Formula, Symmetry, System, measured, Functional, Remark, Formation energy [eV/atom]
PbSi2Ge3, P3m1, -, -, PBE, -, 0.2
GeC₃Si₆, Cm, -, -, AM05, doubtful: it includes the strain energy of another functional's geometry, 0.3
Ca3CdO4, P4/mmm, -, -, PBE, doubtful: it includes the strain energy of another functional's geometry, -2.6
BiSb₃Se₄Te₂, Pm, "2D form, thickness 1 layer", -, PET-OMAD-S+D3(BJ) (machine-learned potential), -, -0.1
YSc3In2P6, C2/m, -, -, LDA, doubtful: it includes the strain energy of another functional's geometry, -1.0
Zn₇Hg₂S₃Te₆, Cm, -, -, rSCAN, doubtful: it includes the strain energy of another functional's geometry, -0.5
monoclinic indium monoselenide, -, "2D form, thickness 1 layer", -, MACE-MPA-0+D3(BJ) (machine-learned potential), -, -0.3
MgZnGe2O6, R3, -, -, PBE, -, -1.8
NbMoAl₁₀, R3̄, -, -, LDA, -, -0.3
zirconium nitride, P6₃/mmc, -, "ZrN (fcc metal lattice, Fm-3m): formation enthalpy -365.3 kJ/mol (298 K)", PBE, doubtful: it includes the strain energy of another functional's geometry, -1.5
BaSr₃In₄O₁₀, P1, -, -, SevenNet-0 (machine-learned potential), -, -2.1
SnGeCr2Te6, -, sheet, -, PBE, doubtful: it includes the strain energy of another functional's geometry, -0.1
V₃Cr, Fm3̄m, -, -, MACE-MPA-0 (machine-learned potential), -, 0.0
ZrTi₂NbN₄, R3m, -, -, PBE, doubtful: it includes the strain energy of another functional's geometry, -1.6
Sn₂PtSSe₅, Cm, -, -, PBE+D3(BJ), -, -0.4
HfZrAl6, Cmcm, -, -, MACE-MPA-0 (machine-learned potential), -, -0.4
Pb₂SSe, Cm, -, -, PET-OMAD-S (machine-learned potential), -, -0.5
TiO2, Pnma, -, "TiO2 (rutile, P42/mnm): formation enthalpy -218 kcal/mol (298 K)", PBE, doubtful: it includes the strain energy of another functional's geometry, -3.0
YAgTe₂, P4̄2₁m, -, -, LDA, doubtful: it includes the strain energy of another functional's geometry, -0.9
Sn2GeSe6, P-31m, "sheet, 1 layer", -, PBE, doubtful: it includes the strain energy of another functional's geometry, -0.3
ZrSnS₂Se₂, Cm, "2D form, thickness 1 layer", -, rev-vdW-DF2, doubtful: it includes the strain energy of another functional's geometry, -0.9
Mg₂Ti₃SnO₁₀, Cm, -, -, PBE, doubtful: it includes the strain energy of another functional's geometry, -2.6
NaGa₄, I4/mmm, -, -, PET-OMAD-S (machine-learned potential), -, -0.1
lithium bismuthate, R3̄, -, -, MACE-MPA-0 (machine-learned potential), -, -1.3